First-principles data

formula & space group & method & result \\
\hline
C20H12N4NiS8 & P-1 & r²SCAN+rVV10 & mean Bader charge (Ni) 0.60 e; mean Bader charge (C) 0.11 e; mean Bader charge (N) -1.22 e; mean Bader charge (H) 0.05 e; mean Bader charge (S) 0.17 e \\
C5H12N8O8 & I-4 & r²SCAN+rVV10 shifted to the HSE06 gap & refractive index at 589 nm (across c) 1.85; refractive index at 589 nm (along c) 1.55 \\
ordered W$_{0.5}$Mo$_{0.5}$O$_3$ & Amm2 & DFT (r2SCAN) & electron density of states mass 1.2 m_e; effective density of conduction states at 300 K 3.3e+19 per cm³; distance to the next conduction band 0.10 eV; hole mass 1.7 m_e; hole density of states mass 6.0 m_e; effective density of valence states at 300 K 3.6e+20 per cm³ \\
MgTiNiRh & F-43m & DFT (r2SCAN) & interband ε2 (0.5 eV) 87; interband ε2 (0.75 eV) 35; interband ε2 (1 eV) 22; interband ε2 (1.25 eV) 21; interband ε2 (1.5 eV) 19; interband ε2 (2 eV) 17 \\
Ca3In2Br8 & C2/m & r²SCAN+rVV10 & energy above hull 40 meV/atom; cohesive energy 3.61 eV/atom; density 3.52 g/cm³ \\
C$_{26}$H$_{22}$Ag$_2$F$_{14}$O$_4$S$_2$ & P$\bar{1}$ & r²SCAN+rVV10 & mean electron mass 8.40 electron masses \\
Na$_2$PaPuSe$_4$ & P2/m & hybrid DFT (HSE06) & calculated band gap 0.0 eV \\
Na$_3$PuS$_6$Y$_2$ & C2/m & DFT (r2SCAN) & net moment 0.4 μB per atom \\